DFT results

| formula | symmetry | case | functional | remark | result |
|---|---|---|---|---|---|
| single K atom adsorbed on a suspended 2H-MoTe<sub>2</sub> monolayer | - | - | dielectric-dependent range-separated hybrid r2SCAN | depends on the cell's size; such values missed their lab check | transition level ε(+1/0) measured from the VBM 1.27 eV; transition level ε(+1/0) measured down from the CBM 0.63 eV; (+1/0) transition level referenced to vacuum -4.13 eV |
| elementary step AlH<sub>2</sub>(N(CH<sub>3</sub>)<sub>3</sub>)* → AlH(N(CH<sub>3</sub>)<sub>3</sub>)* + H* over the Mo(110) slab | - | - | optB88-vdW//rev-vdW-DF2 | this method puts whole depositions too far uphill | reaction energy E<sub>rxn</sub>, non-interacting separate adsorbates -0.16 eV |
| Cu<sub>2</sub>O(100) with 5.6×10¹⁴ cm⁻² bridging OH (copper native oxide model) | - | reaction O-H* + MoCl5 → O-MoCl4* + HCl at a full inhibitor layer of butylphosphonic acid (bound by BuPO3H2 + OH* → PC4H10O3* + H2O; 5.6 per nm²), less one molecule per cell,, supercell area 1.43 nm², p<sub>gas</sub> = 10 Pa | transition-state theory on r2SCAN+rVV10 | not checked against measurements; a higher saddle may lie on the way; a surface atom is drawn up, over an unknown barrier; an unconfirmed saddle; its electronic state is in doubt; the adsorbed precursor is ionized, so this holds only at about one per cell; the reference layer relaxed to a lower form; with estimated vibrations | lg(r<sub>net</sub> / s⁻¹) per site, competing pathways excluded, T = 250 °C -6.1; lg(r<sub>net</sub> / s⁻¹) per site, competing pathways excluded, T = 400 °C -4.1; lg(r<sub>net</sub> / s⁻¹) per site, competing pathways excluded, T = 550 °C -2.8 |
| (111)-oriented silicon in which every top surface atom carries one Cl atom | - | etch step (*Si)3SiCl + HF(g) → (*Si)3SiF + HCl(g) (HF replacing Cl), supercell cross-section 1.15 nm² | HSE06-D3(BJ)//r2SCAN+rVV10 with a CCSD(T) cluster correction | not checked against measurements | energy change on adsorption of the intact reactant (negative if bound) -0.12 eV; overall reaction energy (isolated reactants to isolated products) -0.12 eV; energy of the adsorbed products relative to the separated reactants -0.32 eV; desorption energy of the gas-phase product 0.20 eV |
| amorphous Al<sub>2</sub>O<sub>3</sub> with 7.2×10¹⁴ OH/cm² | - | bis(cyclopentadienyl)dihydridomolybdenum adsorbed on a full inhibitor layer of acetic acid (bound by AcOH + OH* → C2H3O2* + H2O; 5.4 per nm²), simulation cell cross-section 1.11 nm² | transition-state theory on rev-vdW-DF2//r2SCAN+rVV10 | not checked against measurements; one patch of a glass that a learned potential made; the reference layer relaxed to a lower form; the slab has a lower form; with estimated vibrations | Arrhenius activation energy of molecular desorption at 250 °C 0.43 eV; log10 k<sub>des</sub> (k<sub>des</sub> in s⁻¹) for desorption of the intact molecule at 150 °C 11.9; log10 k<sub>des</sub> (k<sub>des</sub> in s⁻¹) for desorption of the intact molecule at 250 °C 12.9 |
| Cu_3 on clean TiC(100) | - | most stable three-dimensional or standing geometry | r2SCAN+rVV10 | - | r<sub>min</sub>(Cu-Cu) within the cluster 2.31 Å; closest contact with a surface C atom 1.89 Å; q<sub>B</sub>(cluster) 0.18 e; total Hirshfeld spin moment of the cluster 0.0 Bohr magnetons; cluster–support adhesion energy, E<sub>adh</sub> (gas-phase cluster fixed in the adsorbed geometry as reference, positive for binding) 5.34 eV |
| dimolybdenum carbide (Mo<sub>2</sub>C) | Pbcn | solute Co atoms, rich limits from the elemental reference phases or the onset of spontaneous vacancy formation, neglecting secondary compound phases | RPBE on r2SCAN geometries | the same calculation in r2SCAN missed its lab check; this route is in doubt | Q (V_Mo mechanism, equilibrium, Mo-rich, from the most stable site) 4.72 eV; activation energy for Mo-vacancy-mediated diffusion at equilibrium under C-rich conditions, referenced to the most stable site 4.45 eV |
| the gas-phase dissociative electron attachment e⁻ + GeMe2(CF3) → GeMe2⁻ + CF3 | - | - | ωB97M-V//ωB97X-D3(BJ) | not checked against measurements | thermochemical reaction threshold ΔE(0 K) 1.67 eV |
| gaseous FeCpCl(CO) | - | name: carbonylchloro(cyclopentadienyl)iron | ωB97M-V//ωB97X-D3(BJ) | the singlet is spin-contaminated, so the true gap may differ much; a ground state's spin is unsure | singlet energy relative to the triplet (without ZPE) 0.30 eV |
| the reaction CH3C(C)CCH2* → CH3CC* + CH2C* on Ru/Si-terminated CsCl-type RuSi(110) | - | - | r2SCAN+rVV10//rev-vdW-DF2 | the same calculation in rev-vdW-DF2 missed its lab check | E<sub>TS</sub> − E<sub>IS</sub>, with the adsorbed reactant as initial state 1.15 eV |
| β-silicon nitride | - | C in an interstitial position, spin state with total moment 1 μB for defect charge +3 and 0 μB for defect charge +2, metastable form of the defect at charge +2 | hybrid DFT (HSE06) | such barriers missed their lab check, and real ones can be far lower | nonradiative electron capture barrier in the Marcus approximation, charge state +3 before capture 2.07 eV; classical hole-capture energy barrier from the crossing of the configuration-coordinate curves, initial charge +2 0.18 eV; Marcus barrier height for hole trapping at the defect with charge +2 0.16 eV |
| hydrogen interstitial defect in a-In-Zn-O, In/Zn = 2/1 | - | number of atoms: 168, sample index: 4 | HSE06 (relaxed in HSE06) + transition-state theory with r2SCAN prefactors | a learned potential made the glass; the activation energy is too high, to judge by measurements | log10 D (cm²/s) at 100 °C, q = +1 -19.6; log10 D (cm²/s) at 200 °C, q = +1 -15.8; log10 D (cm²/s) at 300 °C, q = +1 -13.2; log10 D (cm²/s) at 400 °C, q = +1 -11.5 |
| SiO<sub>2</sub> (amorphous) on Ga<sub>2</sub>O<sub>3</sub>(010) (β phase) | - | Si atom (bonded to 4 O at 1.57 to 1.65 Å; 0.5 Å into the amorphous SiO2 from the interface) in a stack | HSE06 ΔSCF | atoms' shifts narrowly missed their lab check; one small model of the interface; the frozen core made Si's shifts 12% too large in test molecules | Si 2p CLS vs. mean BE inside a-SiO<sub>2</sub> 0.19 eV |
| reaction Ir(MeCp)(cod)* → Ir(cyclo[CCH2CH2CHCHCH2CH2CH])(MeCp)* + H* on Ir(111) precovered with 0.6 (MeCp) per nm² | - | 1.61 nm² cell, cod: 1,5-cyclooctadiene | RPBE//rev-vdW-DF2 | any barrier to entering the layer is left out | saddle-point energy with respect to the gaseous reactant 2.48 eV |
| low-cristobalite SiO<sub>2</sub>(101) (single-silanol coverage: 4.9 nm⁻²) | - | band of the O-H stretch of hydrogen-bonded OH bonded to Si (the lower in wavenumber of 2 such; one mode per cell) at the reacting site after the step O-H* + Hf(OMe)4 → O-Hf(OMe)3* + MeOH, supercell cross-section 1.6 nm² | rev-vdW-DF2 | such values missed their lab check in r2SCAN+rVV10; the product may have lower forms | ν̃_harm 3152 cm-1 |
| the gas-phase reaction P(CH3)3 → P(CH3)2 + CH3 | - | - | ωB97M(2)//PBE0-D3(BJ) | - | ΔH<sub>r</sub>(T = 298 K) 315.4 kJ/mol |